Computed values

1. HfO2 with the tetragonal P42/nmc structure, pinned to the (101) surface mesh of the polar phase at +1% biaxial strain, own lowest-energy film orientation: r2SCAN+rVV10 effective coordination number of Hf 6.5, mean bond length of Hf 2.138 Å, effective coordination number of O 3.3, mean bond length of O 2.138 Å